Crystal  Functional  Nearest surface Mo distance from adsorbate C [Å]  Nearest surface Mo distance from adsorbate H [Å]  Nearest surface Mo distance from adsorbate O [Å]  Longest carbon-hydrogen bond length in the adsorbate [Å]  d<sub>max</sub>(C-C) within the adsorbate [Å]  Intra-adsorbate C–O bond length [Å]
CH<sub>3</sub>CCHC(CH)O adsorbate on Mo(321)  rev-vdW-DF2  2.16  2.05  2.17  1.15  1.53  1.39